Task: estimate the r2SCAN + T-matrix result for phosphorus vacancies in zinc-blende gallium monophosphide (q = +1) (remark: not checked against measurements; the defect's scattering is probably a little low; a weak resonance can come from the cell's size; a lower structure may have been missed; this charge state may not be the stable one; rough, as an atom is too loosely held to be harmonic).
Answer: phonon frequency at the scattering resonance 0.87 THz

Q: What does PBEsol (partly with r2SCAN force constants) + T-matrix give for a Bi-on-Al substitution in wurtzite aluminum nitride (charge state +2) (remark: not checked against measurements; the defect's scattering is probably a little low; a weak resonance can come from the cell's size; from a small supercell, whose images affect the defect strongly)?
A: The phonon frequency at the scattering resonance is 2.9 THz.

Task: estimate the r2SCAN + T-matrix result for Cr_Si in c-elemental silicon (neutral charge state, spin magnetic moment 2 μ_B) (remark: not checked against measurements; leaves out scattering by the defect's spin or reorientation).
Answer: phonon frequency at the scattering resonance 3.0 THz

Q: What does r2SCAN + T-matrix give for Cd on C's site in C (Fd-3m) (charge -2) (remark: not checked against measurements)?
A: The phonon frequency at the scattering resonance is 5.9 THz.

Q: What does PBEsol (partly with r2SCAN force constants) + T-matrix give for Au on Ga's site in zinc-blende GaAs (F-43m) (charge -2) (remark: not checked against measurements; the defect's scattering is probably a little low; a weak resonance can come from the cell's size; from a small supercell, whose images affect the defect strongly)?
A: The phonon frequency at the scattering resonance is 1.1 THz.

Task: estimate the r2SCAN + T-matrix result for Ge on C's site in 4H-SiC (P63mc) (4H polytype, hexagonal (h) C site, charge +2, 2 unpaired electrons) (remark: not checked against measurements; the defect's scattering is probably a little low; a weak resonance can come from the cell's size; leaves out scattering by the defect's spin or reorientation; rough, as its electronic state depends on the k-points; the force constants are rough; sensitive to a small gap between the defect's levels).
Answer: phonon frequency at the scattering resonance 4.6 THz

Q: What does r2SCAN + T-matrix give for Zn_i in boron nitride (BN) (F-43m) (q = +2) (remark: not checked against measurements; the defect's scattering is probably a little low; a weak resonance can come from the cell's size)?
A: The phonon frequency at the scattering resonance is 4.9 THz.

Task: estimate the r2SCAN + T-matrix result for P on Al's site in alpha-Al2O3 (R-3c) (charge -2, P relaxed off the site) (remark: not checked against measurements; the defect's scattering is probably a little low; a weak resonance can come from the cell's size).
Answer: phonon frequency at the scattering resonance 3.6 THz

Q: What does r2SCAN + T-matrix give for H_i in B4 zinc monoxide (q = +1) (remark: not checked against measurements; the defect's scattering is probably a little low; a weak resonance can come from the cell's size; rough, as an atom is too loosely held to be harmonic)?
A: The phonon frequency at the scattering resonance is 1.5 THz.

Task: estimate the r2SCAN + T-matrix result for O_i in zinc-blende boron monophosphide (F-43m) (electrically neutral) (remark: not checked against measurements; rough, as an atom is too loosely held to be harmonic).
Answer: phonon frequency at the scattering resonance 1.6 THz

Task: estimate the r2SCAN + T-matrix result for Cl_N in wurtzite gallium mononitride (q = +2) (remark: not checked against measurements; the defect's scattering is probably a little low; a weak resonance can come from the cell's size).
Answer: phonon frequency at the scattering resonance 3.2 THz

Task: estimate the r2SCAN + T-matrix result for In_Be in alpha-beryllium monoxide (q = +1) (remark: not checked against measurements; the defect's scattering is probably a little low; a weak resonance can come from the cell's size).
Answer: phonon frequency at the scattering resonance 3.5 THz